Relaxed structures from a DFT study of a Si vacancy near the interface of HfO2/SiO2 on Si0.75Ge0.25(001) strained to Si

They can include metastable forms and reference structures, such as a clean host or a free molecule. Learned potentials proposed many of the starting structures, and made any amorphous part.

A periodic cell (Ge22H4Hf33O130Si99), relaxed in r2SCAN:
288
Lattice="10.8885 0 0 0 10.8885 0 1.0626 -0.3853 38.1647" pbc="T T T"
Si 1.454 1.735 0.124
O 2.85 2.58 0.078
H 1.808 0.296 0.178
Si 3.987 3.77 0.227
O 8.243 8.12 0.185
O 2.911 8.786 0.309
Si 9.433 9.239 0.26
Si 7.495 1.767 0.448
Si 7.062 7.034 0.415
Si 2.098 7.321 0.38
Si 9.121 3.543 0.475
Si 5.648 2.659 1.57
Si 3.072 5.514 1.587
Si 0.191 8.058 1.555
Si 3.474 9.639 1.647
Si 8.479 0.01 1.653
Ge 0.067 2.687 1.749
Ge 8.191 5.345 1.719
Ge 5.487 8.216 1.827
Ge 4.278 0.996 2.693
Ge 1.599 4.128 2.946
Si 9.793 6.638 2.959
Si 6.915 3.923 3.127
Si 1.597 9.271 3.067
Ge 7.108 9.499 3.062
Si 9.819 1.181 3.161
Si 4.376 6.613 3.195
Ge 2.945 2.517 4.215
Si 8.373 2.565 4.423
Si 0.208 5.342 4.424
Ge 8.466 8.009 4.391
Si 5.633 10.775 4.396
Si 2.916 7.936 4.495
Si 0.335 10.721 4.451
Si 5.688 5.271 4.558
Si 4.264 3.874 5.74
Si 6.99 1.23 5.757
Si 1.624 1.253 5.788
Si 9.745 3.951 5.782
Si 1.549 6.631 5.83
Si 7.064 6.684 5.836
Si 4.303 9.386 5.785
Si 9.814 9.384 5.773
Ge 8.388 10.745 7.121
Si 0.23 2.594 7.157
Ge 5.632 2.565 7.155
Ge 2.927 5.255 7.164
Si 8.435 5.338 7.182
Ge 0.209 8.004 7.201
Si 5.677 8.044 7.18
Si 2.989 10.798 7.158
Si 9.756 1.229 8.519
Ge 7.014 3.986 8.539
Si 4.329 6.65 8.53
Ge 1.6 9.437 8.546
Si 4.314 1.224 8.595
Si 1.558 3.938 8.578
Si 9.739 6.664 8.618
Si 7.038 9.393 8.56
Si 2.97 2.64 9.922
Ge 8.379 2.567 9.941
Si 5.652 5.332 9.948
Ge 2.991 8.032 9.944
Si 5.72 10.778 9.934
Si 11.059 10.757 9.91
Si 11.12 5.313 9.959
Si 8.38 8.051 9.957
Si 1.571 1.252 11.148
Si 9.717 3.981 11.285
Si 1.585 6.682 11.327
Si 6.998 6.699 11.294
Si 4.396 9.425 11.282
Si 7.023 1.217 11.396
Si 4.33 3.982 11.363
Si 9.718 9.418 11.357
Ge 2.983 -0.033 12.517
Ge 11.074 2.532 12.547
Ge 8.352 5.349 12.696
Si 3.002 5.415 12.703
Ge 5.7 8.068 12.749
Si 11.123 8.06 12.684
Si 5.686 2.607 12.767
Si 8.361 10.746 12.8
Ge 1.578 3.958 13.875
Si 1.662 9.476 13.894
Si 4.307 1.213 14.08
Si 9.783 1.206 14.075
Si 9.761 6.734 14.072
Si 6.997 3.989 14.17
Si 4.249 6.805 14.188
Ge 7.049 9.408 14.342
Si 2.662 2.402 15.228
Si 10.942 5.104 15.227
Si 0.566 0.076 15.306
Si 8.732 2.866 15.325
Si 5.856 5.663 15.444
Si 3.277 8.664 15.375
Si 5.078 10.305 15.407
Si 8.273 7.729 15.616
O 1.593 1.274 15.744
O 9.843 3.995 15.8
O 7.094 6.636 15.889
H 0.829 5.716 16.327
O 3.081 3.228 16.564
O 8.201 2.109 16.675
O 11.209 10.157 16.719
H 5.328 -0.153 16.814
O 5.102 5.354 16.859
O 2.506 8.573 16.857
O 8.922 8.005 17.105
Si 1.298 9.287 17.7
O 6.522 3.544 18.013
Si 2.616 3.31 18.11
O 10.042 5.843 18.142
Si 7.881 2.677 18.155
O 1.095 3.915 18.235
Si 5.33 4.608 18.265
Si 9.802 7.433 18.352
O 11.241 8.169 18.389
O 2.7 1.827 18.721
O 9.257 3.403 18.66
O 3.854 4.141 18.785
Si 10.528 4.434 18.802
O 1.96 10.2 18.863
O 7.424 1.487 19.122
O 5.946 5.548 19.433
Si 2.067 0.709 19.681
O 9.016 7.697 19.775
O 0.571 1.254 20.033
O 6.665 10.062 20.137
Si 7.53 0.536 20.407
O 10.747 4.712 20.37
O 9.128 0.258 20.581
O 2.923 0.554 21.038
Si 6.388 5.188 20.95
Si 10.389 1.034 21.198
O 7.836 4.539 21.227
Si 9.21 7.989 21.362
Hf 5.996 8.802 21.473
O 5.288 4.16 21.592
O 6.381 6.666 21.643
O 10.376 8.962 21.71
O 7.082 1.212 21.795
O 3.257 5.767 21.816
O 10.032 2.423 22.038
Hf 9.722 4.471 21.972
O 4.136 8.246 22.016
O 9.339 6.587 22.229
O 7.868 8.569 22.19
O 2.85 3.152 22.312
Si 3.891 4.372 22.343
O 1.543 7.699 22.305
O 11.037 0.29 22.487
Si 3.011 7.197 22.516
O 5.389 10.294 22.725
Hf 3.144 1.049 22.94
O 11.29 4.831 23.288
Hf 0.688 9.248 23.264
O 2.578 9.964 23.443
Hf 7.586 6.655 23.468
Hf 6.575 0.871 23.68
O 4.905 1.985 23.715
O 1.585 1.833 23.882
O 3.84 4.609 24.003
O 6.464 5.036 23.961
Hf 10.432 1.562 24.101
O 8.406 2.009 24.146
O 8.858 4.889 24.097
O 3.349 7.225 24.193
O 5.878 7.646 24.158
Hf 1.838 3.85 24.32
Hf 4.434 9.216 24.27
O 11.46 7.858 24.808
Hf 10.43 6.063 24.87
O 8.728 7.488 24.915
O 10.626 10.627 24.877
O 6.208 10.18 25.043
Hf 7.501 3.636 25.147
Hf 5.032 5.956 25.123
O 3.706 0.378 25.183
O 10.996 3.102 25.401
O 1.378 5.511 25.609
O 6.577 1.707 25.685
Hf 4.536 2.246 25.845
O 2.711 3.046 26.053
O 5.587 4.05 26.074
Hf 2.151 7.35 26.162
O 3.707 8.809 26.171
O 6.69 6.329 26.451
O 3.759 6.062 26.66
O 9.793 6.052 26.744
O 8.594 9.818 26.661
Hf 6.813 -0.188 26.9
Hf 8.3 7.635 26.909
Hf 10.514 10.464 26.93
O 1.441 0.82 26.981
O 7.994 3.813 27.035
O 1.275 9.164 27.007
Hf 3.007 10.523 27.025
O 9.914 1.498 27.176
Hf 0.939 2.764 27.308
O 4.676 0.951 27.48
O 6.485 8.865 27.679
Hf 6.507 4.977 28.019
O 1.938 6.953 28.223
O 9.974 8.003 28.156
O 7.259 1.201 28.325
O 10.386 3.975 28.331
Hf 8.874 2.558 28.507
O 2.234 3.855 28.475
O 4.899 3.747 28.595
Hf 3.38 5.525 28.656
O 8.023 6.232 28.668
Hf 9.956 5.917 28.89
O 5.228 6.449 28.989
O 2.751 9.795 28.995
O 10.61 10.39 29.014
Hf 0.826 8.57 29.126
Hf 5.595 1.96 29.332
O 0.914 1.934 29.468
O 7.294 3.537 29.532
Hf 5.773 8.384 29.504
O 5.415 10.558 29.773
O 3.728 1.594 30.025
O 11.058 7.004 30.268
O 9.274 1.958 30.408
Hf 2.334 3.035 30.359
O 2.901 5.167 30.549
O 7.396 8.251 30.475
Hf 3.611 10.45 30.621
Hf 10.887 0.558 30.709
O 9.53 4.764 30.844
O 4.389 8.543 30.978
O 0.897 9.431 31.034
O 5.832 2.601 31.367
Hf 7.917 3.323 31.526
O 1.938 0.953 31.695
O 1.021 3.76 31.804
Si 7.707 8.474 32.043
Si 10.551 4.598 32.077
O 3.47 3.445 32.25
O 7.059 5.012 32.197
Hf 11.157 7.948 32.301
O 9.873 0.159 32.403
O 2.38 7.278 32.379
O 9.162 7.921 32.353
O 7.447 10.028 32.378
Si 4.823 2.677 32.649
Hf 2.496 5.26 32.64
O 7.787 1.769 32.74
O 11.221 5.882 32.79
O 3.189 9.923 32.771
O 6.482 7.674 32.855
Si 8.389 0.307 33.02
O 4.26 1.183 32.999
Hf 4.06 8.043 33.024
Si 2.737 0.559 33.081
O 9.657 3.706 33.146
O 4.709 6.029 33.059
Si 6.355 6.024 33.205
O 5.448 3.379 33.984
O 11.188 8.751 34.119
O 1.881 0.887 34.373
O 8.23 0.087 34.635
O 2.538 5.364 34.613
O 7.144 5.94 34.629
Si 9.908 3.517 34.8
O 3.417 7.846 34.888
O 11.48 3.063 35.011
Si 1.891 2.123 35.434
O 8.785 2.516 35.353
O 3.459 2.612 35.401
O 9.545 4.955 35.418
O 9.263 7.499 35.428
Si 5.095 2.822 35.494
O 6.181 1.592 35.619
Si 8.427 6.127 35.617
Si 2.536 6.66 35.587
Si 10.765 8.157 35.555
Si 7.793 1.254 35.662
O 11.875 7.03 35.914
O 5.379 3.755 36.798
O 10.793 9.194 36.836
O 1.647 1.562 36.911
O 3.161 6.312 37.045
O 8.137 0.755 37.15
O 7.768 6.055 37.102
H 10.686 3.576 37.314

A periodic cell (Ge22H4Hf33O130Si99, charge +1, net moment 1 μB), relaxed in r2SCAN:
288
Lattice="10.8885 0 0 0 10.8885 0 1.0626 -0.3853 38.1647" pbc="T T T"
O 2.892 8.462 0.039
O 2.862 2.777 0.079
Si 4.054 3.899 0.171
O 8.271 8.172 0.162
Si 9.447 9.299 0.203
Si 1.581 1.797 0.317
Si 1.97 7.097 0.328
Si 7.59 1.864 0.384
Si 9.211 3.638 0.433
Si 7.196 6.988 0.384
Si 3.813 9.428 0.945
Si 5.776 2.849 1.46
Si 0.201 8.147 1.514
Si 8.495 0.099 1.625
Si 3.065 5.506 1.635
Ge 8.292 5.39 1.731
Ge 5.617 8.155 1.728
Ge 0.061 2.787 1.781
Ge 2.824 0.409 1.949
H 4.996 1.732 2.078
Ge 1.63 4.137 3.013
Si 9.797 6.773 2.957
Si 1.522 9.472 2.998
Ge 6.947 9.73 2.994
Si 6.926 4.051 3.124
Si 9.782 1.281 3.174
Si 4.322 6.744 3.165
Ge 3.021 2.497 4.327
Si 8.342 2.67 4.433
Si 2.904 8.152 4.413
Ge 8.362 8.162 4.371
Si 5.49 0.112 4.452
Si 5.652 5.394 4.53
Si 0.205 5.455 4.453
Si 0.247 10.805 4.488
Si 1.58 1.308 5.83
Si 6.959 1.341 5.777
Si 4.26 3.996 5.768
Si 9.721 4.056 5.788
Si 1.555 6.803 5.779
Si 7.017 6.793 5.829
Si 4.268 9.519 5.807
Si 9.727 9.485 5.79
Si 2.939 -0.011 7.214
Ge 8.349 -0.04 7.166
Ge 5.62 2.687 7.193
Si 11.087 2.698 7.172
Ge 2.9 5.405 7.156
Si 8.4 5.442 7.182
Si 5.646 8.146 7.191
Ge 11.058 8.109 7.195
Si 9.728 1.336 8.545
Si 4.284 1.329 8.608
Si 1.536 4.057 8.563
Ge 7 4.097 8.572
Si 4.306 6.761 8.553
Si 9.71 6.761 8.616
Ge 1.55 9.518 8.582
Si 6.996 9.492 8.581
Si 11.022 -0.038 9.94
Si 2.94 2.751 9.924
Si 5.681 -0.012 9.955
Ge 8.354 2.664 9.975
Si 5.625 5.432 9.973
Si 11.088 5.407 9.964
Ge 2.952 8.118 9.975
Si 8.351 8.143 9.968
Si 1.542 1.357 11.153
Si 9.695 4.078 11.306
Si 1.549 6.763 11.347
Si 6.974 6.795 11.314
Si 4.364 9.516 11.302
Si 6.991 1.304 11.416
Si 4.299 4.074 11.379
Si 9.68 9.507 11.377
Ge 2.949 0.063 12.528
Ge 11.049 2.622 12.57
Ge 8.325 5.436 12.718
Si 2.967 5.495 12.725
Si 11.087 8.142 12.7
Si 8.323 -0.06 12.823
Si 5.652 2.693 12.784
Ge 5.673 8.158 12.774
Ge 1.554 4.037 13.904
Si 1.635 9.557 13.895
Si 4.278 1.29 14.095
Si 9.759 1.282 14.085
Si 9.735 6.813 14.096
Si 6.972 4.064 14.183
Si 4.224 6.877 14.203
Ge 7.022 9.49 14.375
Si 0.535 0.139 15.322
Si 2.633 2.468 15.251
Si 8.704 2.932 15.343
Si 10.913 5.179 15.255
Si 3.246 8.733 15.378
Si 5.043 10.383 15.427
Si 5.825 5.725 15.468
Si 8.245 7.798 15.646
O 1.56 1.339 15.752
O 9.81 4.067 15.807
O 7.057 6.712 15.892
H 0.8 5.792 16.352
O 3.063 3.279 16.584
O 8.171 2.155 16.674
O 11.177 10.206 16.721
H 5.284 -0.07 16.832
O 2.462 8.613 16.842
O 5.09 5.392 16.88
O 8.894 8.046 17.132
Si 1.264 9.328 17.704
O 6.48 3.547 18.026
Si 2.591 3.35 18.134
Si 7.852 2.697 18.171
O 1.066 3.946 18.234
O 10.023 5.875 18.154
Si 5.309 4.632 18.286
Si 9.778 7.462 18.376
O 11.211 8.211 18.393
O 2.682 1.865 18.735
O 9.227 3.435 18.658
O 3.826 4.186 18.803
Si 10.5 4.46 18.816
O 1.951 10.236 18.849
O 7.418 1.491 19.126
O 5.945 5.561 19.447
Si 2.061 0.733 19.69
O 8.991 7.707 19.796
O 0.562 1.265 20.044
O 6.661 10.055 20.137
Si 7.523 0.531 20.411
O 10.729 4.721 20.381
O 9.122 0.252 20.579
O 2.924 0.552 21.036
Si 6.386 5.179 20.963
Si 10.381 1.023 21.208
O 7.831 4.522 21.227
Si 9.194 7.98 21.388
Hf 5.995 8.79 21.474
O 5.285 4.145 21.59
O 6.384 6.653 21.663
O 10.369 8.944 21.725
O 7.075 1.198 21.803
O 3.251 5.745 21.817
Hf 9.712 4.454 21.989
O 4.142 8.22 22.032
O 10.024 2.408 22.051
O 9.323 6.572 22.243
O 7.857 8.564 22.214
O 2.851 3.129 22.317
Si 3.888 4.352 22.345
O 1.544 7.683 22.303
O 11.031 0.27 22.489
Si 3.009 7.173 22.522
O 5.383 10.272 22.73
Hf 3.147 1.023 22.945
O 11.29 4.807 23.297
Hf 0.689 9.224 23.273
O 2.578 9.944 23.444
Hf 7.579 6.632 23.49
Hf 6.575 0.841 23.69
O 4.902 1.954 23.734
O 1.586 1.804 23.885
O 3.838 4.587 24.004
O 6.465 5.003 23.97
Hf 10.431 1.531 24.11
O 8.857 4.857 24.104
O 8.405 1.975 24.158
O 3.343 7.197 24.198
O 5.874 7.611 24.187
Hf 1.841 3.82 24.323
Hf 4.432 9.185 24.277
O 11.459 7.823 24.811
Hf 10.429 6.027 24.881
O 8.73 7.45 24.937
O 10.633 10.594 24.885
O 6.214 10.14 25.045
Hf 5.033 5.918 25.132
O 3.71 0.335 25.203
Hf 7.499 3.6 25.159
O 10.996 3.069 25.407
O 1.377 5.474 25.617
O 6.577 1.666 25.698
Hf 4.538 2.2 25.865
O 2.711 3.007 26.053
O 5.585 4.009 26.084
Hf 2.151 7.312 26.16
O 3.71 8.768 26.18
O 6.696 6.273 26.468
O 3.757 6.021 26.662
O 8.6 9.767 26.671
O 9.791 5.995 26.758
Hf 6.818 -0.247 26.904
Hf 8.297 7.584 26.929
Hf 10.519 10.417 26.935
O 1.45 0.774 27
O 1.276 9.117 27.017
Hf 3.015 10.474 27.045
O 7.994 3.756 27.051
O 9.921 1.45 27.179
Hf 0.937 2.716 27.303
O 4.681 0.895 27.5
O 6.494 8.811 27.7
Hf 6.505 4.917 28.033
O 1.933 6.898 28.223
O 9.972 7.944 28.17
O 7.262 1.133 28.339
O 10.387 3.913 28.35
Hf 8.873 2.496 28.515
O 2.236 3.795 28.474
O 4.898 3.674 28.606
Hf 3.375 5.473 28.643
O 8.023 6.168 28.692
Hf 9.956 5.857 28.894
O 5.222 6.39 28.996
O 2.766 9.718 29.009
O 10.616 10.334 29.023
Hf 0.831 8.513 29.124
Hf 5.592 1.883 29.339
O 0.923 1.87 29.497
O 7.294 3.471 29.544
Hf 5.769 8.325 29.525
O 5.405 10.48 29.797
O 3.727 1.51 30.05
Hf 2.354 2.972 30.349
O 11.061 6.945 30.274
O 9.274 1.887 30.418
O 2.904 5.12 30.539
O 7.387 8.191 30.505
Hf 10.895 0.495 30.723
Hf 3.603 10.365 30.652
O 9.536 4.674 30.884
O 4.403 8.469 31.028
O 0.924 9.367 31.036
O 5.849 2.506 31.377
Hf 7.925 3.25 31.523
O 1.942 0.869 31.75
O 1.054 3.697 31.805
Si 10.575 4.516 32.099
Si 7.709 8.412 32.069
O 3.497 3.385 32.227
O 7.074 4.937 32.213
Hf 11.162 7.876 32.281
O 9.877 0.092 32.418
O 2.392 7.218 32.41
O 9.169 7.863 32.365
O 7.448 9.964 32.42
Si 4.831 2.602 32.648
Hf 2.511 5.191 32.607
O 7.806 1.719 32.773
O 11.232 5.82 32.781
O 3.214 9.845 32.833
O 6.499 7.601 32.895
Si 8.397 0.25 33.038
O 4.261 1.125 33.043
Si 2.749 0.48 33.128
O 4.725 5.951 33.09
Hf 4.065 7.963 33.075
O 9.754 3.601 33.202
Si 6.374 5.947 33.222
O 5.451 3.32 33.98
O 11.208 8.713 34.094
O 1.926 0.777 34.454
O 2.457 5.231 34.586
O 7.189 5.848 34.64
O 8.238 0.053 34.662
Si 9.978 3.438 34.85
O 3.434 7.668 34.959
O 11.507 2.895 35.197
O 8.795 2.501 35.395
O 9.632 4.905 35.431
O 9.274 7.461 35.416
O 3.486 2.548 35.468
Si 5.112 2.806 35.496
Si 10.77 8.136 35.521
Si 1.954 1.97 35.556
Si 8.487 6.058 35.596
Si 2.474 6.501 35.577
Si 7.808 1.234 35.668
O 6.198 1.582 35.678
O 11.851 6.998 35.921
O 5.421 3.827 36.739
O 10.797 9.213 36.781
O 1.853 1.3 37.036
O 2.959 5.981 37.054
O 7.855 5.99 37.104
O 8.175 0.744 37.162
H 10.869 3.752 37.344

A periodic cell (Ge22H4Hf33O130Si99, charge -1, net moment 1 μB), relaxed in r2SCAN:
288
Lattice="10.8885 0 0 0 10.8885 0 1.0626 -0.3853 38.1647" pbc="T T T"
O 8.557 7.976 0.15
Si 7.79 1.769 0.325
Si 4.277 3.956 0.308
Si 9.593 9.235 0.254
Si 2.192 7.224 0.35
Si 7.582 6.703 0.482
Si 4.469 9.309 0.568
O 3.369 2.615 0.739
Si 6.152 3.028 1.486
Si 8.576 -0.004 1.636
Ge 8.912 5.111 1.638
Si 3.177 5.568 1.649
Si 0.456 8.249 1.569
Ge 0.349 2.586 1.737
Ge 5.919 7.867 1.699
Si 4.098 2.004 2.138
Ge 3.8 10.648 2.433
Ge 1.606 4.26 2.93
Si 9.996 6.807 2.957
Ge 7.17 9.485 3
Si 9.87 1.273 3.137
Si 7.295 4.191 3.124
Si 1.76 9.541 3.12
Si 4.471 6.734 3.19
Ge 3.084 2.81 4.209
Si 5.558 10.652 4.271
Si 8.436 2.627 4.437
Si 0.275 5.471 4.45
Ge 8.591 8.118 4.38
Si 0.375 -0.031 4.48
Si 5.85 5.412 4.512
Si 3.007 8.068 4.488
Si 6.938 1.256 5.617
Si 1.773 1.379 5.719
Si 4.407 4.059 5.745
Si 9.836 4.01 5.784
Si 1.657 6.725 5.823
Si 7.191 6.794 5.838
Si 9.887 9.501 5.793
Si 4.392 9.395 5.863
Si 3.072 -0.003 7.14
Ge 8.391 -0.045 7.067
Ge 5.689 2.622 7.108
Si 0.359 2.676 7.136
Ge 3.042 5.383 7.182
Si 8.524 5.401 7.176
Ge 0.287 8.092 7.191
Si 5.79 8.093 7.23
Si 9.815 1.315 8.465
Ge 7.08 4.041 8.509
Ge 1.671 9.529 8.536
Si 4.379 1.31 8.588
Si 1.654 4.033 8.566
Si 4.418 6.734 8.578
Si 9.819 6.741 8.609
Si 7.118 9.488 8.573
Si 11.102 -0.054 9.886
Si 5.78 -0.026 9.935
Ge 8.454 2.643 9.924
Si 3.035 2.718 9.923
Si 0.307 5.391 9.951
Si 5.725 5.375 9.957
Ge 3.056 8.126 9.954
Si 8.454 8.126 9.955
Si 1.615 1.329 11.136
Si 9.781 4.059 11.275
Si 1.648 6.757 11.328
Si 7.065 6.766 11.287
Si 4.455 9.513 11.291
Si 7.091 1.294 11.39
Si 4.392 4.043 11.377
Si 9.783 9.488 11.358
Ge 3.026 0.045 12.518
Ge 11.121 2.601 12.547
Ge 8.413 5.417 12.696
Si 3.052 5.476 12.709
Ge 5.75 8.129 12.745
Si 11.174 8.12 12.691
Si 8.411 -0.08 12.797
Si 5.743 2.666 12.775
Ge 1.622 4.021 13.886
Si 1.712 9.538 13.891
Si 4.353 1.279 14.092
Si 9.825 1.271 14.076
Si 9.81 6.794 14.092
Si 7.051 4.054 14.17
Si 4.297 6.866 14.191
Ge 7.094 9.469 14.343
Si 2.692 2.451 15.238
Si 10.981 5.155 15.247
Si 0.601 0.123 15.3
Si 8.769 2.921 15.337
Si 5.895 5.714 15.448
Si 3.315 8.72 15.379
Si 5.118 10.361 15.412
Si 8.303 7.785 15.624
O 1.631 1.314 15.755
O 9.884 4.042 15.83
O 7.122 6.694 15.912
H 0.86 5.758 16.359
O 3.079 3.261 16.596
O 8.212 2.158 16.68
O 11.229 10.196 16.711
H 5.37 -0.102 16.82
O 5.136 5.376 16.86
O 2.527 8.613 16.859
O 8.938 8.056 17.126
Si 1.311 9.322 17.692
O 6.491 3.53 18.047
Si 2.601 3.349 18.134
Si 7.87 2.691 18.166
O 10.044 5.883 18.171
O 1.078 3.948 18.268
Si 5.322 4.626 18.267
Si 9.811 7.475 18.367
O 11.252 8.21 18.399
O 9.23 3.442 18.682
O 2.678 1.877 18.775
O 3.838 4.191 18.796
Si 10.508 4.465 18.824
O 1.966 10.236 18.862
O 7.441 1.485 19.132
O 5.939 5.554 19.446
Si 2.043 0.732 19.701
O 9.017 7.726 19.793
O 11.42 1.245 20.048
O 6.621 10.071 20.156
Si 7.495 0.542 20.427
O 10.709 4.724 20.4
O 9.087 0.246 20.634
Si 6.337 5.183 20.971
O 2.887 0.56 21.065
Si 10.359 1.026 21.223
O 7.78 4.531 21.266
Si 9.162 7.988 21.389
Hf 5.942 8.802 21.483
O 5.223 4.161 21.601
O 6.32 6.659 21.667
O 7.024 1.215 21.812
O 3.192 5.762 21.834
O 10.31 8.967 21.777
Hf 9.674 4.464 21.992
O 4.084 8.237 22.035
O 9.99 2.414 22.06
O 9.283 6.579 22.247
O 7.808 8.558 22.201
O 2.79 3.144 22.333
O 1.489 7.701 22.328
Si 3.827 4.367 22.358
O 11.024 0.292 22.508
Si 2.956 7.193 22.537
O 5.345 10.278 22.748
Hf 3.085 1.044 22.97
O 11.234 4.819 23.319
Hf 11.529 9.244 23.305
Hf 7.525 6.638 23.485
O 2.535 9.957 23.47
Hf 6.518 0.862 23.702
O 4.844 1.968 23.748
O 1.533 1.829 23.919
O 3.776 4.603 24.018
O 6.404 5.02 23.982
Hf 10.376 1.552 24.123
O 8.798 4.875 24.116
O 8.347 1.996 24.167
O 3.292 7.216 24.214
O 5.821 7.631 24.186
Hf 4.383 9.205 24.299
Hf 1.783 3.841 24.356
O 11.402 7.844 24.837
Hf 10.365 6.052 24.894
O 8.662 7.47 24.937
O 10.561 10.615 24.898
Hf 4.97 5.941 25.145
O 6.149 10.167 25.067
O 3.648 0.362 25.228
Hf 7.44 3.622 25.173
O 10.928 3.082 25.428
O 1.312 5.495 25.638
O 6.517 1.69 25.713
Hf 4.474 2.217 25.895
O 2.651 3.028 26.083
O 5.523 4.031 26.088
Hf 2.094 7.329 26.192
O 3.646 8.791 26.2
O 6.617 6.303 26.472
O 3.697 6.035 26.682
O 8.526 9.792 26.683
O 9.715 6.02 26.759
Hf 6.748 -0.215 26.933
Hf 8.223 7.607 26.935
O 1.374 0.79 26.998
O 1.209 9.136 27.039
Hf 10.446 10.439 26.959
O 7.919 3.786 27.067
Hf 2.939 10.492 27.073
O 9.837 1.47 27.21
Hf 0.858 2.731 27.337
O 4.615 0.912 27.523
O 6.417 8.843 27.72
Hf 6.421 4.94 28.036
O 1.884 6.93 28.248
O 9.896 7.97 28.177
O 10.309 3.94 28.349
O 7.181 1.166 28.364
Hf 8.793 2.528 28.549
O 2.146 3.827 28.496
O 4.813 3.69 28.593
Hf 3.303 5.488 28.688
O 7.936 6.204 28.676
Hf 9.869 5.88 28.908
O 5.152 6.407 29.011
O 2.681 9.761 29.041
O 10.531 10.354 29.034
Hf 11.636 8.533 29.154
Hf 5.508 1.919 29.378
O 0.836 1.881 29.478
Hf 5.689 8.343 29.547
O 7.188 3.493 29.566
O 5.343 10.519 29.834
O 3.636 1.537 30.055
O 10.993 6.947 30.271
O 9.198 1.931 30.436
Hf 2.25 2.987 30.37
O 7.298 8.168 30.525
O 2.861 5.108 30.579
Hf 10.797 0.518 30.745
Hf 3.539 10.399 30.685
O 9.395 4.759 30.81
O 4.314 8.489 31.026
O 11.678 9.379 31.058
O 5.687 2.6 31.42
Hf 7.793 3.285 31.569
O 1.823 0.883 31.745
O 0.891 3.729 31.734
Si 10.424 4.558 32.029
Si 7.62 8.405 32.092
O 3.304 3.358 32.294
O 6.987 4.948 32.329
Hf 11.075 7.892 32.331
O 9.763 0.128 32.424
O 2.288 7.2 32.41
O 9.083 7.861 32.375
O 7.358 9.962 32.402
O 7.641 1.7 32.724
Si 4.669 2.612 32.705
Hf 2.352 5.182 32.665
O 11.104 5.814 32.781
O 3.075 9.835 32.811
O 6.413 7.618 32.928
Si 8.275 0.26 33.042
O 4.131 1.096 33.01
Si 2.608 0.466 33.138
O 9.524 3.624 33.055
O 4.643 5.969 33.138
Hf 3.961 7.954 33.09
Si 6.284 5.979 33.324
O 5.207 3.285 34.08
O 11.13 8.711 34.12
O 1.773 0.751 34.45
O 2.424 5.264 34.62
O 8.105 0.07 34.652
Si 9.821 3.464 34.716
O 11.395 3.008 34.805
O 7.066 5.927 34.755
O 3.329 7.724 34.945
O 8.677 2.507 35.316
O 9.537 4.943 35.255
O 9.204 7.495 35.444
Si 1.664 2.007 35.495
O 3.268 2.419 35.624
Si 4.901 2.716 35.602
Si 8.437 6.079 35.649
Si 2.427 6.535 35.631
Si 10.713 8.139 35.574
Si 7.69 1.241 35.691
O 6.07 1.552 35.69
O 11.776 6.961 35.904
O 5.213 3.73 36.825
O 10.833 9.214 36.806
O 11.896 1.561 36.877
O 2.985 6.1 37.082
O 8.091 0.751 37.159
O 8.004 5.867 37.187
H 10.827 3.749 37.265
H 6.094 9.723 37.616
Si 10.967 2.463 37.995
O 4.227 8.113 38.15
